Simulation summary

We ran EAM (force field) on TiTaCo8Cu2 in R3m (-2% uniaxial strain along [0001]) and found that its average volume per atom is 12.4 Å³/atom. When Ta5NbN6 in R3 (at 3 GPa) is calculated with PBEsol, the relative volume variation is -1.161 %.